Simulation summary

Task: estimate the r2SCAN result for cubic Ti3MnFe2C (space group Fd-3m).
Answer: energy of formation -0.4 eV per atom

Q: What does PET-OMat, harmonic, on a structure that the potential relaxed and DFT didn't give for PdTiS2 (space group C2/m)?
A: The lowest optical phonon at Γ (negative if imaginary) by a learned potential is 8 cm⁻¹, the highest phonon at Γ without the LO shift by a learned potential is 407 cm⁻¹, the lowest phonon among the waves that double the cell (negative if imaginary) by a learned potential is 4 cm⁻¹, the most imaginary phonon (negative, or 0 if there is none) by a learned potential is 0 cm⁻¹, the top of the phonon spectrum by a learned potential is 407 cm⁻¹ and the mean phonon frequency by a learned potential is 195 cm⁻¹.

Task: estimate the r2SCAN result for rhombohedral Tl6Ba6Hf4IrTa7O36 (space group R-3m).
Answer: net moment 0.0 μB per atom

Q: What does r2SCAN give for a (001)-oriented surface of tetragonal LiCa2NiN2 (space group P42/mnm)?
A: The surface energy is 1.2 J/m².

Task: estimate the r2SCAN result for ScNb3Fe8 (space group P-3m1).
Answer: bulk modulus 155 GPa

Q: What does r2SCAN give for monoclinic Ge2TaO6 (space group P21/c)?
A: The energy of formation is -2.1 eV per atom.

Q: What does r²SCAN+U give for CaCu3Al2Os2O12 (space group Pn-3)?
A: The energy of formation is -1.9 eV per atom.

Task: estimate the diffusion Monte Carlo on cohesion (with LDA's fixed nodes) result for hexagonal Be3ScN3 (space group P63/mmc).
Answer: cohesive energy by diffusion Monte Carlo 5.49 eV per atom

Q: What does HSE06+D3 give for ZnCrTiSe3S (space group P41)?
A: The net moment is 0.6 μB per atom.

Q: What does r2SCAN give for cubic FeRuRhSn (space group F-43m)?
A: The shear modulus is 72 GPa and the Young's modulus is 194 GPa.

Task: estimate the Slack's formula on r²SCAN's elastic constants result for orthorhombic Ge3SiO8 (space group Cmmm).
Answer: lattice thermal conductivity at 300 K by Slack's formula 35.7 W/(m K)

Q: What does r2SCAN give for rhombohedral BaBiSnF7 (space group R-3)?
A: The net moment is 0.0 μB per atom.